DFT results

## zinc-blende indium arsenide, Te atom occupying an In lattice site (Te(In)), 1-in-16 replacement
GGA-PBEsol results
remark: doubtful
substitution energy: 2.34 eV

## Au-In-Bi compound AuInBi in P63mc, No. 186, (11-20) surface plane, 9.0 Å thick
HSE results
remark: doubtful
E_vac − E_F: 3.81 eV

## ordered PbSe0.4Te0.6 in R-3m, No. 166, (11-20) surface plane, 8.9 Å thick
r²SCAN results
ionisation energy: 4.90 eV

## Pd-Cu-Zn-Al compound PdCuZnAl in P4mm, No. 99, neutral Al on the Pd site (Al(Pd)), 32-atom host supercell, chemical potentials taken from the elemental phases
HSE results
remark: doubtful: it includes the strain energy of another functional's geometry
defect formation energy: 1.86 eV

## La-Cu-Zn-Al compound La2Cu3ZnAl4 in P-4m2, No. 115, neutral vacancy on the La sublattice (V(La)), 30-atom simulation cell
r²SCAN results
average DOS within approximately ±0.4 eV of the Fermi level: 0.504 states/eV per atom

## Ru2Co2NiSi10 (ruthenium cobalt nickel silicide) in C2/m, No. 12, (110) surface plane, 9.1 Å thick
rMS-RPBEl results
E_vac − E_F: 4.72 eV

## Mn2CoIrNi5 in Cm
TM results
net magnetization: 1.30 μ_B/atom

## ordered Hf0.5Zr0.5NbN2 in P-6m2, No. 187, C atom occupying a N lattice site (C(N)) (next to 3 Nb and 3 Zr), 1-in-16 replacement
BEEF-vdW results
average DOS within approximately ±0.4 eV of the Fermi level: 0.385 states/eV per atom